Calculated properties

At the r2SCAN meta-GGA level, RhAs on c-BN(001) shows an interfacial energy per unit area (γ_int) of 4.56 J/m2.

At the r2SCAN+rVV10 level, Fm-3m GeTe(110) on F-43m InAs(110) shows a separation work of 0.76 J/m2, a shortest interatomic distance across the interface of 2.71 Å and an interfacial dipole shift of 0.20 eV.

At the r2SCAN with hybrid band edges level, a-Zr0.9Ta0.1O2.05 in contact with AlGaAs2 (remark: a learned potential made the glass; this method failed its lab check) shows an electron tunneling barrier of 0.723 eV and a hole tunneling barrier of 2.984 eV.

At the HSE06 hybrid DFT level, Co in place of Ti at the interface of C54-TiSi2(010) on Si(001) (1.35×10¹⁴ per cm²) (remark: another sort of site lies lower; an idealized interface; the same calculation in r2SCAN failed its lab check) shows a change in n-type Schottky barrier height (doped − undoped) of 0.15 eV.

At the r2SCAN with HSE06 band edges level, Si(111) contacted by WSi2, with Be segregation (remark: this method failed its lab check) shows a Schottky barrier to the conduction band of 0.76 eV and a Schottky barrier to the valence band of 0.36 eV.

According to r2SCAN+rVV10, A15 Cr3Si(100) on tetragonal VNi3(001) has a separation work of 4.95 J/m2, a shortest interatomic distance across the interface of 2.23 Å and a Φ(Cr3Si) − Φ(VNi3) of 0.01 eV.

At the r2SCAN with HSE06 band edges level, In2AsP(001) contacted by TiPt8 (remark: this method failed its lab check) shows a Schottky barrier to the conduction band of 0.15 eV and a Schottky barrier to the valence band of 0.60 eV.

According to HSE06 hybrid DFT, C-doped CoSi2/Si(001) interface with a half-filled Co plane (C on Si site) (1.69×10¹⁴ cm⁻²) (remark: another sort of site lies lower; a lone dopant may differ; an idealized interface; the same calculation in r2SCAN failed its lab check) has a change in n-type Schottky barrier height (doped − undoped) of -0.01 eV.

At the r2SCAN+rVV10 with HSE06 band edges level, Zr(0001) on TiO2(101) (rutile structure) shows a Schottky barrier to the conduction band of 0.23 eV.

According to r2SCAN+rVV10 with HSE06 band edges, cubic LuNiSb(110) on a rhombohedral RbHoSe2(10-14) substrate (remark: 4f levels left out) has a band offset VBM(LuNiSb) − VBM(RbHoSe2) of 1.74 eV and a band offset CBM(LuNiSb) − CBM(RbHoSe2) of -0.48 eV.

At the r2SCAN with HSE06 band edges level, a largely disordered Pb electrode on a-Al2O3, with 2 O/nm² at the interface (remark: a learned potential made the glass; doubtful) shows a Schottky barrier to the valence band of 3.634 eV.

According to r2SCAN with HSE06 band edges, Si(111) contacted by NiSi2, with In segregation (remark: this method failed its lab check) has a Schottky barrier to the conduction band of 0.64 eV and a Schottky barrier to the valence band of 0.48 eV.

At the r2SCAN+rVV10 level, tetragonal MnF2(110) on orthorhombic Si2CN4(100) shows a separation work of 1.23 J/m2, a shortest interatomic distance across the interface of 1.65 Å and an interfacial dipole shift of -0.17 eV.

According to r2SCAN with HSE06 band edges, Si(111) contacted by Hf5Si3, with S segregation (remark: this method failed its lab check) has a Schottky barrier to the conduction band of 0.49 eV and a Schottky barrier to the valence band of 0.63 eV.

At the r2SCAN+rVV10 level, rosiaite-type PbSb2O6(10-12) on hexagonal GaN(11-20) shows a separation work of 1.51 J/m2, a shortest interatomic distance across the interface of 1.94 Å and an interfacial dipole shift of -0.62 eV.

According to r2SCAN+rVV10 with HSE06 band edges, monolayer GeBi2Te4 stacked on monolayer CdI2 (remark: this method failed a lab check: barrier for holes) has a band offset VBM(CdI2) − VBM(GeBi2Te4) of -1.332 eV.